- gas-phase conversion of SiF2I2 to SiFI3 via protonolysis by HI with release of HF: PW6B95-D3(BJ)//ωB97X-D3(BJ) reaction enthalpy at 298 K 63.9 kJ/mol
- gas-phase silylation Ir(acac)(CO)2 + Si2Cl6 → Ir(SiCl3)(CO)2 + SiCl3OC(CH3)(CHC(CH3)(O)), acac: acetylacetonate: PBE0-D3(BJ)//ωB97X-D3(BJ) (remark: not checked against measurements; an atom bridges the metal and another atom in the product) reaction enthalpy at 298 K 45.2 kJ/mol
- gas-phase conversion of Mo(OH)3Cl2 to Mo(OH)4Cl via protonolysis by H2O with release of HCl: PW6B95-D3(BJ)//ωB97X-D3(BJ) (remark: the same calculation in ωB97M-V missed its lab check on transition metals' reaction enthalpies) reaction enthalpy at 298 K 16.1 kJ/mol
- exchange reaction Hf(CH3)F3(g) + Al(CH3)3(g) → Hf(CH3)2F2(g) + Al(CH3)2F(g): PW6B95-D3(BJ)//ωB97X-D3(BJ) (remark: not checked against measurements) reaction enthalpy at 298 K 23.6 kJ/mol
- the gas-phase reaction CH2CCHNH2 → CHCCHNH + H2: RPBE//PBE0-D3(BJ) (remark: not checked against measurements) reaction enthalpy at 298 K 115.8 kJ/mol
- the gas-phase protolysis WO2(CH3O)Cl + CH3OH → WO2(CH3O)2 + HCl: PW6B95-D3(BJ)//ωB97X-D3(BJ) (remark: the same calculation in ωB97M-V missed its lab check on transition metals' reaction enthalpies) reaction enthalpy at 298 K 11.7 kJ/mol
- homogeneous gas-phase silylation step ReCl5 + SiH2Cl2 → Re(SiHCl2)Cl4 + HCl: r²SCAN-D4//ωB97X-D3(BJ) (remark: not checked against measurements; strong spin-orbit coupling is left out; an atom bridges the metal and another atom in the product) reaction enthalpy at 298 K 46.1 kJ/mol
- homogeneous gas-phase silylation step Ti(CH3)Cl3 + SiH2Cl2 → Ti(SiHCl2)(CH3)Cl2 + HCl: r²SCAN-D4//ωB97X-D3(BJ) (remark: not checked against measurements) reaction enthalpy at 298 K 189.8 kJ/mol
- gas-phase conversion of Al(C2H5)3 to Al(C2H5)2(PH2) via protonolysis by PH3 with release of C2H6: r²SCAN-D4//ωB97X-D3(BJ) reaction enthalpy at 298 K -65.8 kJ/mol
- the gas-phase ligand exchange SiH2I2 + Al(C2H5)3 → SiH2ICH2CH3 + Al(C2H5)2I: ωB97M-V//ωB97X-D3(BJ) (remark: not checked against measurements) reaction enthalpy at 298 K -103.8 kJ/mol, Gibbs energy of reaction at 100 °C and 1 bar -106.3 kJ/mol, Gibbs energy of reaction at 200 °C and 1 bar -107.3 kJ/mol, Gibbs energy of reaction at 300 °C and 1 bar -108.3 kJ/mol, Gibbs energy of reaction at 400 °C and 1 bar -109.3 kJ/mol
- gas-phase abstraction Ti(CH3)2Cp2 + Cl → Ti(CH2)(CH3)Cp2 + HCl: ωB97M-V//ωB97X-D3(BJ) (remark: this method missed its lab check on transition metals' reaction enthalpies) reaction enthalpy at 298 K -26.6 kJ/mol, Gibbs energy of reaction at 100 °C and 1 bar -37.8 kJ/mol, Gibbs energy of reaction at 200 °C and 1 bar -40.9 kJ/mol, Gibbs energy of reaction at 300 °C and 1 bar -44.2 kJ/mol, Gibbs energy of reaction at 400 °C and 1 bar -47.4 kJ/mol
- the gas-phase protolysis ReF6 + HI → ReF5I + HF: PW6B95-D3(BJ)//ωB97X-D3(BJ) (remark: the same calculation in ωB97M-V missed its lab check on transition metals' reaction enthalpies; strong spin-orbit coupling is left out) reaction enthalpy at 298 K 2.2 kJ/mol
- exchange reaction MoOCl4(g) + In(CH3)3(g) → MoO(CH3)Cl3(g) + In(CH3)2Cl(g): r²SCAN-D4//ωB97X-D3(BJ) (remark: not checked against measurements) reaction enthalpy at 298 K -67.7 kJ/mol
- gas-phase reaction CH3CH2NH2 → C2H4 + NH3: ωB97M-V//PBE0-D3(BJ) reaction enthalpy at 298 K 61.1 kJ/mol
- gas-phase reaction of Ni(CO)3 with PH3 giving the oxidative-addition product NiH(PH2)(CO)3: r²SCAN-D4//ωB97X-D3(BJ) (remark: the same calculation in ωB97M-V missed its lab check on transition metals' reaction enthalpies; a species has a lower, rearranged form) reaction enthalpy at 298 K 21.4 kJ/mol
- gas-phase protolysis SiH(N(CH3)2)(NH2)2 + NH3 → Si(N(CH3)2)(NH2)3 + H2: PW6B95-D3(BJ)//ωB97X-D3(BJ) reaction enthalpy at 298 K -57.0 kJ/mol